When a 2D sheet of PtZrSe4 is calculated with GGA-PBEsol (remark: doubtful: the cell and its end members may not have kept one structure), the energy of mixing from PtSe2 and ZrSe2 as such sheets is 98.61 meV/atom.